First-principles data

| Formula | Space group | Method | Remark | Result |
|---|---|---|---|---|
| Pb2 Se4 Sn1 Zn1 | No. 10 | DFT-PBEsol | without LO-TO splitting | top optical phonon 157 cm⁻¹ |
| Al1 In2 P2 Sb1 | No. 164 | PET-MAD-S 1.6 (machine-learned potential) | - | energy of formation -0.14 eV per atom |